When SnNbTe₄ [P3m1, #156] (fixed VSnTe₄ cell) is calculated with PBE+D3(BJ), the density of states within about 0.2 eV of the Fermi energy is 0.778 states/eV per atom.